Crystal, Space group, Method, Result
CeOI, #129, r2SCAN+rVV10 shifted to the HSE06 gap, zero-frequency electronic refractive index 1.99; electronic contribution to the dielectric constant 3.96; index of refraction n for 589 nm light 2.03; birefringence in the long-wavelength limit 0.083; Δn at 589 nm 0.090; Abbe number (ν_d) 36
CdCoTeO6, P-31c, r2SCAN+U shifted to the HSE06 gap, zero-frequency electronic refractive index 2.29; electronic contribution to the dielectric constant 5.25; index of refraction n for 589 nm light 2.47; birefringence in the long-wavelength limit 0.236; Δn at 589 nm 0.315; Abbe number (ν_d) 7.6
Cs2NpPu2Se6, #12, r2SCAN+rVV10 shifted to the HSE06 gap, zero-frequency electronic refractive index 2.33; electronic contribution to the dielectric constant 5.47; index of refraction n for 589 nm light 3.17; birefringence in the long-wavelength limit 0.374; Δn at 589 nm 1.529; photon energy at which the direct absorption coefficient reaches 1 μm⁻¹ 1.88 eV
InVSe3, #11, r2SCAN shifted to the HSE06 gap, zero-frequency electronic refractive index 3.07; electronic contribution to the dielectric constant 9.40; index of refraction n for 589 nm light 3.79; birefringence in the long-wavelength limit 0.010; Δn at 589 nm 0.897; photon energy at which the direct absorption coefficient reaches 1 μm⁻¹ 1.18 eV
K3CeBi2Se6, #12, r2SCAN+rVV10 shifted to the HSE06 gap, zero-frequency electronic refractive index 2.42; electronic contribution to the dielectric constant 5.87; index of refraction n for 589 nm light 2.55; birefringence in the long-wavelength limit 0.177; Δn at 589 nm 0.217; photon energy at which the direct absorption coefficient reaches 1 μm⁻¹ 4.31 eV
K4La3UTe8, #166, r2SCAN+rVV10 shifted to the HSE06 gap, zero-frequency electronic refractive index 2.39; electronic contribution to the dielectric constant 5.74; index of refraction n for 589 nm light 2.41; birefringence in the long-wavelength limit 0.179; Δn at 589 nm 0.089; photon energy at which the direct absorption coefficient reaches 1 μm⁻¹ 1.44 eV
Cs3CePu2Se6, #12, r2SCAN+rVV10 shifted to the HSE06 gap, zero-frequency electronic refractive index 2.13; electronic contribution to the dielectric constant 4.55; index of refraction n for 589 nm light 2.22; birefringence in the long-wavelength limit 0.137; Δn at 589 nm 0.186; photon energy at which the direct absorption coefficient reaches 1 μm⁻¹ 2.52 eV
BiFe2Cl8, C2/m, r2SCAN+U+rVV10 shifted to the HSE06 gap, zero-frequency electronic refractive index 3.93; photon energy at which the direct absorption coefficient reaches 10 μm⁻¹ 0.28 eV; photovoltaic efficiency limit of a 0.5 μm film from direct optical transitions 0.2 %
Cs2Pb3, #15, r2SCAN shifted to the HSE06 gap with spin–orbit coupling, zero-frequency electronic refractive index 6.20
La7HgBr12, #148, r2SCAN+rVV10 shifted to the HSE06 gap, zero-frequency electronic refractive index 4.91; photon energy at which the direct absorption coefficient reaches 10 μm⁻¹ 1.04 eV
BiMgF6, #148, r2SCAN shifted to the HSE06 gap, zero-frequency electronic refractive index 1.74; electronic contribution to the dielectric constant 3.02; index of refraction n for 589 nm light 1.47; birefringence in the long-wavelength limit 0.173; Δn at 589 nm 0.335; photon energy at which the direct absorption coefficient reaches 1 μm⁻¹ 1.58 eV
LiAg2PbF8, P1, r2SCAN shifted to the HSE06 gap, zero-frequency electronic refractive index 2.06; electronic contribution to the dielectric constant 4.29; index of refraction n for 589 nm light 1.45; birefringence in the long-wavelength limit 0.584; Δn at 589 nm 0.520; photon energy at which the direct absorption coefficient reaches 1 μm⁻¹ 1.22 eV